When LiTl2TiBr6 (C2/m) is calculated with DFT-HSE06, the calculated VBM–CBM gap is 2.43 eV.